Within r²SCAN+D3(BJ), GaAl$_3$P$_2$Sb$_2$ (No. 115) (ε$_{biax}$ = +3% in the (001) plane) is found to have a V/N of 24.8 Å³ per atom.
TaSiCSn (Pmm2) (at 7.5 GPa) was studied in r2SCAN, where its d$_{max}$ from Ta to its first coordination shell equals 3.013 Å and its volume change equals -5.243 %.